compound & symmetry & case & functional & result \\
\hline
Ti$_{3}$TaN$_{4}$(110) slab & Pm$\bar{3}$m & top layer half a plane of Ti$_{2}$N$_{2}$, then TiTaN$_{2}$ & r²SCAN & outward displacement of the outermost Ti atoms relative to the slab centre -0.26 Å; outward displacement of the outermost N atoms relative to the slab centre -0.05 Å \\
C$_{2}$H$_{7}$FeO$_{8}$P(010) slab & P2$_{1}$/c & top layer H, then O & r²SCAN+U+rVV10 & outward displacement of the outermost H atoms relative to the slab centre 0.13 Å \\